{"compound": "Ge2HgNi8Zn5", "space_group": "Cmmm", "system": "+2.4% (001) biaxial strain, out-of-plane dimension fixed", "method": "r2SCAN", "average distance from each atom to its closest neighbor [angstrom]": 2.517, "shortest bond length from Ni to its first coordination sphere [angstrom]": 2.482, "longest Ni–X distance (X = first-shell neighbor) [angstrom]": 3.068}
{"compound": "CoNi6Sb", "space_group": "P4/mmm", "system": "+1% (110) biaxial strain, out-of-plane dimension fixed", "method": "r2SCAN", "average distance from each atom to its closest neighbor [angstrom]": 2.498, "shortest bond length from Ni to its first coordination sphere [angstrom]": 2.482, "longest Ni–X distance (X = first-shell neighbor) [angstrom]": 2.642}